Simulation summary

[DD-PBE0 on HSE06 geometries] diamond cubic Si in Fd-3m, Mn on Si's site, charge -1, spin 2, about Cs symmetry, nucleus: Si with 3 Si at 2.32 to 2.36 Å and 1 Mn at 2.43 Å, 2.43 Å from the atom with the most spin, mean of 2 alike (remark: may be spin-contaminated; the isotropic part lacks core polarization): Fermi-contact hyperfine coupling a for silicon-29 = 21.3 MHz, anisotropic part b of the silicon-29 hyperfine interaction (where A∥ = a + 2b) = 0.97 MHz
[r2SCAN-D4//ωB97X-D3(BJ)] gaseous SnMe2(NMe2), name: (dimethylamido)dimethyltin (remark: not checked against measurements): vertical IP = 6.64 eV, adiabatic IP = 6.11 eV, electron affinity (vertical) = 0.93 eV, EA_ad = 1.58 eV, E(neutral) − E(anion) at the anion's equilibrium geometry = 2.21 eV
[PBE0-D3(BJ)] gaseous [B(iBu)3]2: B-C bond distance, center to ligand = 1.575 Å, IAO atomic charge at the B centre = 0.34 e, Bader charge of the central B atom = 1.98 e, r(M···M) between the two central atoms = 4.140 Å
[PBE0-D3(BJ)] gaseous Zn(NEtMe)2: Zn-N bond distance, center to ligand = 1.795 Å, IAO atomic charge at the Zn centre = 1.34 e, Bader charge of the central Zn atom = 1.06 e
[rev-vdW-DF2] CH3C(CH2)CH3 adsorbed on the Al-terminated θ-CuAl2(001) surface: ΔE_ZPE upon adsorption = -0.01 eV, adsorbate net charge from Bader charge analysis = -1.37 e, adsorption-induced work function change at a coverage of one adsorbate per 1.46 nm² = -0.03 eV, upper end of the adsorbate's harmonic vibrational spectrum = 2967 cm^-1
[transition-state theory on HSE06-D3(BJ)//r2SCAN+rVV10 with a ωB97M-V cluster correction] otherwise H-terminated Si0.75Ge0.25(001)-(2×1), coherently strained to Si (−1.0% strain), reaction SiHCl3(g) → SiHCl2* + Cl* (dissociative adsorption) at the two atoms of one dimer (bare Ge and bare Ge), in-plane supercell area 2.36 nm² (remark: r2SCAN+rVV10 missed its lab check on barriers; one random arrangement of the alloy): log10 of the rate coefficient in s⁻¹ for crossing the barrier out of the adsorbed state at 800 °C = 9.3, log10 of the rate coefficient in s⁻¹ for crossing the barrier out of the adsorbed state at 1000 °C = 9.7
[r2SCAN on HSE06 geometries] InGaZnO4 in P2/m, No. 10, complex formed by the Ga vacancy and H in an interstitial position (V(Ga)–H(i)), Ga and Zn ordered in rows, charge -1, spin 1/2, about C1 symmetry, nucleus: Zn with 4 O at 1.91 to 2.00 Å, 2.3 Å from the atom with the most spin (remark: this charge is never the stable one; the isotropic part lacks core polarization): a_iso(⁶⁷Zn) = -34.2 MHz, Zn-67 anisotropic HFCC A_dip (A∥ = A_iso + 2A_dip) = 5.97 MHz
[r²SCAN] cubic Y2O3 in Ia-3, No. 206, complex formed by a N substitutional on O and the O vacancy (NO–VO), global-minimum configuration found for each charge state (remark: not checked against measurements): V_rel (q = -1, EF = VBM) = 5.3 Å^3, ΔV_rel (q = -1, EF = EC) = 0.9 Å^3, (dE_f/dε_∥)_min over orientations, (001) biaxial strain, tension positive, q = -1, EF = E_VBM = -63 meV/%, upper bound over defect orientations of the formation energy change per unit tensile biaxial strain in the (001) plane, charge -1, Fermi level at VBM = -40 meV/%, strain sensitivity of the defect formation energy under [110] uniaxial tensile stress, signed minimum over orientations (q = -1, Fermi level at VBM) = -34 meV/%, max. dE_f/dε over orientations (uniaxial stress ∥ [110], tensile ε > 0, q = -1, EF = E_VBM) = -2 meV/%